1. initially bare TiN(100), then modified (N replaced by 2 O: 1.4 per nm²), recoil ejection of O from the surface, outermost O coordinated to 1 Ti of the surface, one run after a 8.362 eV kick straight out along the normal, lateral cell area 0.71 nm², 0 K: r²SCAN molecular dynamics elevation of O relative to its starting height at an elapsed time of 5.7 fs 0.53 Å, elevation of O relative to its starting height at an elapsed time of 13.02 fs 1.06 Å, elevation of O relative to its starting height at an elapsed time of 20.68 fs 1.50 Å, elevation of O relative to its starting height at an elapsed time of 32.07 fs 2.03 Å, elevation of O relative to its starting height at an elapsed time of 46.01 fs 2.56 Å, elevation of O relative to its starting height at an elapsed time of 59.14 fs 3.01 Å
2. O-modified W(110) (4.7 O nm⁻² added to the bare surface), recoil ejection of O from the surface, O sitting 0.01 Å below the top atom, 3-fold coordinated to substrate W, one run after a 7.779 eV kick straight out along the normal, lateral cell area 0.85 nm², 0 K: r²SCAN molecular dynamics elevation of O relative to its starting height at an elapsed time of 5.76 fs 0.54 Å, elevation of O relative to its starting height at an elapsed time of 12.83 fs 1.06 Å, elevation of O relative to its starting height at an elapsed time of 22.98 fs 1.58 Å, elevation of O relative to its starting height at an elapsed time of 34.59 fs 2.02 Å, elevation of O relative to its starting height at an elapsed time of 52.06 fs 2.53 Å
3. rearranged form of bare monoclinic HfO2(001), recoil ejection of O from the surface, single recoil event of 10.43 eV, outermost O knocked outward at 0° to the surface normal, 2 O-Hf bonds to the substrate, 1.06 nm² supercell at 0 K: r²SCAN molecular dynamics elevation of O relative to its starting height at an elapsed time of 68.89 fs 3.57 Å
4. α-quartz SiO2(0001) with 9.7 geminal silanols per nm², recoil ejection of O from the surface, O sitting 1.51 Å below the top atom, 2-fold coordinated to substrate Si, one run after a 12.93 eV kick straight out along the normal, lateral cell area 1.44 nm², 0 K: r²SCAN molecular dynamics elevation of O relative to its starting height at an elapsed time of 58.15 fs 3.53 Å, elevation of O relative to its starting height at an elapsed time of 74.65 fs 4.00 Å, elevation of O relative to its starting height at an elapsed time of 92.65 fs 4.51 Å